## wurtzite GaN co-doped with Mg (8.33% of cation sites) and Si (8.33% of cation sites), (0001) film at 0% biaxial strain, one quasi-random Ga40Mg4Si4N48 cell
r2SCAN+rVV10 results
effective coordination number of N: 3.8
mean bond distance of N to its bonded neighbours: 1.924 angstrom

## wurtzite Al0.83Sc0.17N with In on 12.5% of the cation sites, stress-free, one quasi-random Al34Sc8In6N48 cell
r2SCAN+rVV10 results
effective coordination number of N: 3.8
mean bond distance of N to its bonded neighbours: 1.939 angstrom

## wurtzite GaN with Ca on 8.33% of the cation sites and Zr on 8.33% of the cation sites, (0001) film at -2% biaxial strain, one quasi-random Ga40Ca4Zr4N48 cell
r2SCAN+rVV10 results
effective coordination number of N: 3.8
mean bond distance of N to its bonded neighbours: 1.953 angstrom

## rock salt Al0.67Sc0.33N with Mg on 12.5% of the cation sites and compensating vacancies on 4.17% of the N sites, stress-free, one quasi-random Al26Sc16Mg6N46 cell
r2SCAN+rVV10 results
effective coordination number of N: 5.5
mean bond distance of N to its bonded neighbours: 2.094 angstrom

## zinc-blende-type GaN alloyed with Zn and Ti at cation fractions of 12.5% and 12.5%, respectively, stress-free, one quasi-random Ga36Zn6Ti6N48 cell
r2SCAN+rVV10 results
effective coordination number of N: 3.9
mean bond distance of N to its bonded neighbours: 1.950 angstrom

## Al₀.₇₅Sc₀.₂₅N in the NaCl (B1) structure containing 25% gallium on the metal sites, stress-free, one quasi-random Al24Sc12Ga12N48 cell
r2SCAN+rVV10 results
effective coordination number of N: 5.8
mean bond distance of N to its bonded neighbours: 2.096 angstrom

## zinc blende Al₀.₈₃Sc₀.₁₇N doped with 4.17% Lu on the cation sites, stress-free, one quasi-random Al38Sc8Lu2N48 cell
r2SCAN+rVV10 results
effective coordination number of N: 3.9
mean bond distance of N to its bonded neighbours: 1.928 angstrom

## zinc blende AlN with Zn on 25% of the cation sites and W on 8.33% of the cation sites, stress-free, one quasi-random Al32Zn12W4N48 cell
r2SCAN+rVV10 results
effective coordination number of N: 3.8
mean bond distance of N to its bonded neighbours: 1.910 angstrom